DFT results

formula; symmetry; functional; result; experimental value
CuAgZnSiSTe3; P1; HSE06 hybrid DFT; "calculated density 5.421 g/cm³; average nearest-neighbor distance ⟨dNN⟩ 2.405 angstrom; lattice parameter a 5.868 angstrom; unit-cell edge length b 5.910 angstrom; cell parameter along the c axis 7.237 angstrom; Cu–neighbour distance averaged over the 4 closest atoms 2.533 angstrom"; -
Cu3InAl2; P4/mmm; r2SCAN meta-GGA; "calculated density 6.937 g/cm³; average nearest-neighbor distance ⟨dNN⟩ 2.602 angstrom; lattice parameter a 2.973 angstrom; cell parameter along the c axis 9.736 angstrom; avg. 1NN shell distance (Cu site) 2.780 angstrom"; -
TiPb2S3Se3; P3m1; r2SCAN+D3(BJ); "calculated density 6.056 g/cm³; average nearest-neighbor distance ⟨dNN⟩ 2.644 angstrom; lattice parameter a 3.756 angstrom; cell parameter along the c axis 17.84 angstrom; Pb-site bond length averaged over the 6 nearest neighbours 2.718 angstrom"; -
IrCu5; R32; r2SCAN meta-GGA; "calculated density 11.69 g/cm³; average nearest-neighbor distance ⟨dNN⟩ 2.569 angstrom; lattice parameter a 4.451 angstrom; cell parameter along the c axis 12.67 angstrom; Ir-site bond length averaged over the 12 nearest neighbours 2.575 angstrom"; -
CsRbCd2As2; P-3m1; HSE06 hybrid DFT; "calculated density 4.809 g/cm³; average nearest-neighbor distance ⟨dNN⟩ 3.048 angstrom; lattice parameter a 4.574 angstrom; cell parameter along the c axis 11.30 angstrom; Rb-site bond length averaged over the 12 nearest neighbours 3.792 angstrom"; -
LiGaTe2; R-3m; r2SCAN meta-GGA; "calculated density 5.543 g/cm³; average nearest-neighbor distance ⟨dNN⟩ 2.881 angstrom; lattice parameter a 4.039 angstrom; cell parameter along the c axis 21.12 angstrom; Li-site bond length averaged over the 6 nearest neighbours 3.007 angstrom"; -
silica; I4/m, #87; r2SCAN meta-GGA; "calculated density 3.539 g/cm³; average nearest-neighbor distance ⟨dNN⟩ 1.762 angstrom; lattice parameter a 9.194 angstrom; cell parameter along the c axis 2.668 angstrom; Si-site bond length averaged over the 6 nearest neighbours 1.781 angstrom"; SiO2 (amorphous, fused quartz glass): density = 2.2 g/cm³ (293 K)
Ga2InN2Sb; Cm; GGA-PBEsol; "calculated density 6.583 g/cm³; average nearest-neighbor distance ⟨dNN⟩ 2.114 angstrom; lattice parameter a 11.81 angstrom; unit-cell edge length b 3.385 angstrom; cell parameter along the c axis 5.567 angstrom; β angle of the conventional unit cell 113.7 deg"; -
Rb2I2BrCl3; R3m, #160; r2SCAN meta-GGA; "calculated density 3.627 g/cm³; average nearest-neighbor distance ⟨dNN⟩ 2.844 angstrom; lattice parameter a 6.222 angstrom; cell parameter along the c axis 25.03 angstrom; mean nearest-neighbour distance of Br 2.689 angstrom; mean nearest-neighbour distance of Cl 2.568 angstrom"; -
La2TaNb3Ir4; C222, #21; r2SCAN meta-GGA; "calculated density 11.76 g/cm³; average nearest-neighbor distance ⟨dNN⟩ 2.754 angstrom; lattice parameter a 6.342 angstrom; unit-cell edge length b 10.59 angstrom; cell parameter along the c axis 6.332 angstrom; Ta–neighbour distance averaged over the 4 closest atoms 2.581 angstrom"; -
Ag2Al3; P-3m1; r2SCAN meta-GGA; "calculated density 5.587 g/cm³; average nearest-neighbor distance ⟨dNN⟩ 2.585 angstrom; lattice parameter a 4.352 angstrom; cell parameter along the c axis 5.377 angstrom; avg. 1NN shell distance (Al site) 2.846 angstrom"; -
TaCrMn; Imma, #74; r2SCAN meta-GGA; "calculated density 11.69 g/cm³; average nearest-neighbor distance ⟨dNN⟩ 2.550 angstrom; lattice parameter a 4.780 angstrom; unit-cell edge length b 4.966 angstrom; cell parameter along the c axis 6.892 angstrom; Cr-site bond length averaged over the 6 nearest neighbours 2.421 angstrom"; -